Computed values

Within DFT-r2SCAN, Nb4ZnIn2C2 (space group No. 160) is found to have a net magnetic moment of 0.00 μB per atom.

Within r2SCAN+rVV10, MoGaAl (space group No. 38) is found to have a volume of 14.9 Å³ per atom.

Within DFT-r2SCAN, the (111) surface plane of Rh2ZnAl (space group No. 225) is found to have a work function of 4.50 eV.

AgBi2O4 (space group No. 130) was studied in DFT-HSE06, where its calculated band gap equals 1.78 eV.

Within DFT-PBEsol, Ga2AlSe3 (space group No. 162) (compare: mixture) is found to have a volume in PBEsol of 25.21 Å³ per atom and a formation energy in PBEsol of -0.584 eV per atom.

In experiments on VMoO5 (P4/n), the optical gap is 0.9 eV (direct allowed plot, lower of two edges, photoacoustic spectroscopy). vanadyl molybdate (space group No. 62) was studied in DFT-HSE06, where its calculated least direct gap equals 2.08 eV.

Experimentally, MgSe (halite type, Fm-3m) has a density of 4.27 g/cm³. Experimentally, MgSe (phase not stated) has a cohesive energy of 662 kJ/mol (heats of formation). wurtzite magnesium selenide (space group No. 186) was studied in DFT-r2SCAN, where its density equals 3.27 g/cm³, its energy above competing phases equals -730 meV/atom and its cohesive energy equals 3.60 eV/atom.

Within DFT-r2SCAN, TbNiZn (space group No. 62) is found to have a density of 8.96 g/cm³, an energy above competing phases of -4 meV/atom and a states at Fermi level of 0.59 per eV per atom.